Simulation summary

crystal  symmetry  case  functional  remark  result
MoWNb$_{2}$  P2/m  (100) biaxial strain, ε$_{∥}$ = -3.6%, ε$_{⊥}$ = 0  DFT-LDA  -  avg. NN distance r$_{NN}$ 2.649 Å; shortest W–X distance (X in the first shell) 2.657 Å; longest W–X distance (X = first-shell neighbor) 2.744 Å
antiperovskite Ca3SnO  Pm-3m  on the lattice of Ca3PbO  DFT (PBEsol)  -  avg. NN distance r$_{NN}$ 2.601 Å; mean Sn-site bond distance (CN = 12) 3.396 Å
NbSSe  -  freestanding sheet, both in-plane lattice constants changed by +1.5%  DFT (PBEsol)  -  avg. NN distance r$_{NN}$ 2.510 Å; out-of-plane distance between the outermost atoms 3.187 Å; shortest Nb–X distance (X in the first shell) 2.462 Å; longest Nb–X distance (X = first-shell neighbor) 2.607 Å
Ga$_{2}$SeTe$_{2}$  R$\bar{3}$m  fixed Sb$_{2}$SeTe$_{2}$ cell  rev-vdW-DF2  -  avg. NN distance r$_{NN}$ 2.829 Å; mean Ga-site bond distance (CN = 6) 2.892 Å
Bi3Sb5  R3m  +6.75% shear strain between [0001] and [11-20]  DFT (PBE)  -  avg. NN distance r$_{NN}$ 2.975 Å; shortest Bi–X distance (X in the first shell) 3.002 Å; longest Bi–X distance (X = first-shell neighbor) 3.056 Å
Sn$_{4}$Au$_{3}$InCu$_{4}$  P4mm  (001) biaxial strain, ε$_{∥}$ = +1.6%, ε$_{⊥}$ = 0  DFT (PBE)  -  avg. NN distance r$_{NN}$ 2.750 Å; shortest Au–X distance (X in the first shell) 2.709 Å; longest Au–X distance (X = first-shell neighbor) 3.293 Å
Mg6CdO7  R-3m  on the lattice of Mg6ZnO7  DFT (PBEsol)  -  avg. NN distance r$_{NN}$ 2.095 Å; mean Cd-site bond distance (CN = 6) 2.280 Å
Ga2AlN3  I-4m2  +1.5% shear strain between [100] and [001]  DFT (PBEsol)  -  avg. NN distance r$_{NN}$ 1.917 Å; shortest N–X distance (X in the first shell) 1.893 Å; longest N–X distance (X = first-shell neighbor) 1.954 Å
TiSSe  -  freestanding sheet  DFT (PBEsol)  -  avg. NN distance r$_{NN}$ 2.458 Å; out-of-plane distance between the outermost atoms 3.107 Å; a-axis lattice constant 3.360 Å; mean Ti-site bond distance (CN = 6) 2.488 Å
PbGeAs$_{2}$  R3m  fixed PbSiAs$_{2}$ cell  r2SCAN+D3(BJ)  -  avg. NN distance r$_{NN}$ 2.493 Å; mean Ge-site bond distance (CN = 4) 2.464 Å
Zr$_{2}$N$_{2}$S  P6$_{3}$/mmc  [1$\bar{1}$00]–[11$\bar{2}$0] shear strain: +1.5%  DFT-LDA  -  avg. NN distance r$_{NN}$ 2.235 Å; shortest N–X distance (X in the first shell) 2.103 Å; longest N–X distance (X = first-shell neighbor) 2.161 Å
TaWMoN3  R3  +4.5% biaxial strain in the (0001) plane, other dimensions held  r2SCAN meta-GGA  -  avg. NN distance r$_{NN}$ 2.243 Å; shortest W–X distance (X in the first shell) 2.237 Å; longest W–X distance (X = first-shell neighbor) 2.275 Å
wurtzite BeO  -  +3% uniaxial deformation along [0001], cell otherwise fixed  DFT (PBEsol)  -  avg. NN distance r$_{NN}$ 1.654 Å; shortest Be–X distance (X in the first shell) 1.654 Å; longest Be–X distance (X = first-shell neighbor) 1.694 Å
CrBaSb$_{2}$  I4/mmm  +1.6% uniaxial deformation along [001], cell otherwise fixed  DFT (PBEsol)  -  avg. NN distance r$_{NN}$ 2.996 Å; shortest Sb–X distance (X in the first shell) 2.708 Å; longest Sb–X distance (X = first-shell neighbor) 3.056 Å
Au2Ag7Sn3  Amm2  +1.2% shear strain between [010] and [100]  r2SCAN meta-GGA  -  avg. NN distance r$_{NN}$ 2.910 Å; shortest Sn–X distance (X in the first shell) 3.040 Å; longest Sn–X distance (X = first-shell neighbor) 3.125 Å
HfZrP2I2  -  sheet  DFT-LDA  -  avg. NN distance r$_{NN}$ 2.701 Å; out-of-plane distance between the outermost atoms 7.590 Å; a-axis lattice constant 4.005 Å; mean P-site bond distance (CN = 4) 2.557 Å
ZrHfSi$_{2}$O$_{8}$  Pmm2  fixed HfZrTi$_{2}$O$_{8}$ cell  PBE+D3(BJ)  -  avg. NN distance r$_{NN}$ 1.944 Å; mean Si-site bond distance (CN = 4) 1.896 Å
In$_{2}$Cd$_{3}$  P$\bar{3}$m1  fixed Au$_{3}$In$_{2}$ cell  DFT (PBE)  -  avg. NN distance r$_{NN}$ 2.819 Å; average distance from the Cd site to its first coordination shell 2.998 Å
InTaO4  Cmmm  on the lattice of InVO4  r2SCAN meta-GGA  -  avg. NN distance r$_{NN}$ 1.950 Å; mean Ta-site bond distance (CN = 6) 1.950 Å
Ga$_{6}$TeSe$_{2}$S$_{3}$  -  freestanding sheet, uniaxial strain ε$_{xx}$ = +0.8%, x ∥ shortest lattice vector  r2SCAN meta-GGA  -  avg. NN distance r$_{NN}$ 2.423 Å; out-of-plane distance between the outermost atoms 4.840 Å; shortest Se–X distance (X in the first shell) 2.436 Å; longest Se–X distance (X = first-shell neighbor) 2.442 Å; transverse in-plane strain ε$_{trans}$ -0.198 %
RbO4Cl  F-43m  on the lattice of CsO4Cl  DFT (PBE)  -  avg. NN distance r$_{NN}$ 1.792 Å; mean Rb-site bond distance (CN = 12) 3.414 Å
SnPbBr$_{4}$  C2/m  fixed PbSnCl$_{4}$ cell  rev-vdW-DF2  -  avg. NN distance r$_{NN}$ 2.948 Å; mean Br-site bond distance (CN = 3) 2.963 Å
PdK$_{2}$C$_{2}$  P$\bar{3}$m1  +2.4% uniaxial deformation along [0001], cell otherwise fixed  DFT (PBE)  -  avg. NN distance r$_{NN}$ 2.139 Å; shortest C–X distance (X in the first shell) 1.279 Å; longest C–X distance (X = first-shell neighbor) 1.279 Å
TiZrPb$_{2}$O$_{6}$  Pmm2  +1.5% (001) biaxial strain  DFT (PBEsol)  doubtful: the cells may differ in a second way, such as a distortion that only some of them made, so their differences needn't come from the stated change  avg. NN distance r$_{NN}$ 2.015 Å; shortest Ti–X distance (X in the first shell) 1.807 Å; longest Ti–X distance (X = first-shell neighbor) 2.251 Å; ε$_{⊥}$ (normal to the (001) plane) -2.469 %